First-principles data

[PBE0-D3(BJ)//ωB97X-D3(BJ)] gaseous IrClBr⁺, quintet, cation of: bromochloroiridium (remark: the singlet is spin-contaminated, so the true gap may differ much; a ground state's spin is unsure): electronic energy of the S = 0 state relative to the S = 2 state = 0.46 eV
[B2GP-PLYP-D3(BJ)//ωB97X-D3(BJ)] gaseous Cr(PF3)3, name: tris(trifluorophosphine)chromium (remark: a ground state's spin is unsure): electronic energy of the S = 0 state relative to the S = 2 state = -0.83 eV
[B2GP-PLYP-D3(BJ)//ωB97X-D3(BJ)] gaseous NiO(OH)⁺, quintet, cation of: hydroxooxonickel (remark: the singlet is spin-contaminated, so the true gap may differ much; a ground state's spin is unsure): electronic energy of the S = 0 state relative to the S = 2 state = 0.58 eV
[PBE0-D3(BJ)//ωB97X-D3(BJ)] gaseous IrF2⁺, quintet, cation of: iridium difluoride (remark: the singlet is spin-contaminated, so the true gap may differ much): electronic energy of the S = 0 state relative to the S = 2 state = 0.58 eV
[ωB97M-V//ωB97X-D3(BJ)] gaseous MoBr2(CO), name: dibromo(carbonyl)molybdenum (remark: the singlet is spin-contaminated, so the true gap may differ much): electronic energy of the S = 0 state relative to the S = 2 state = 0.39 eV
[PBE0-D3(BJ)//ωB97X-D3(BJ)] gaseous Ru(NH2)⁺, quintet, cation of: amidoruthenium (remark: the singlet is spin-contaminated, so the true gap may differ much): electronic energy of the S = 0 state relative to the S = 2 state = 0.54 eV
[B2GP-PLYP-D3(BJ)//ωB97X-D3(BJ)] gaseous WCp⁺, quintet, cation of: (cyclopentadienyl)tungsten (remark: the singlet is spin-contaminated, so the true gap may differ much; a ground state's spin is unsure; the ion may have a lower form): electronic energy of the S = 0 state relative to the S = 2 state = 0.13 eV